First-principles data

1. Zr4Co2In3Sn2 (P2/m): r2SCAN DOS(EF) (with SOC) 0.45 per eV per atom
2. SnPd2BaAs (#129): r2SCAN reflectance at 450 nm 25 %, reflectance at 550 nm 57 %, reflectance at 633 nm 62 %, reflectance at 650 nm 61 %
3. NiFe (#141): r2SCAN ρλ along the worst axis 8.49 ×10⁻¹⁶ Ω m², transport spin polarization 73 %
4. AgTiHf (#129): r2SCAN formation energy from the elements -0.04 eV atom⁻¹
5. In5IrZr (#123): r2SCAN shear modulus 36.5 GPa, Young modulus 97.4 GPa, Poisson's ratio 0.33, density ρ 9.32 g/cm3, bulk modulus 97.5 GPa, elastic anisotropy (universal index) 0.15
6. Cd2BiNaO4 (#119): r2SCAN conduction-band effective mass 0.26 m_0
7. Au2AgPt (#123): r2SCAN N(EF) 0.36 per eV per atom
8. CdC10N2H8I2 (#65): r2SCAN+rVV10 pressure derivative of the band gap -153 meV/GPa, calculated slope of Eg versus the natural logarithm of volume 2.25 eV, calculated slope of the minimum direct gap vs. ln(V/V0) 0.27 eV, bulk modulus 14.7 GPa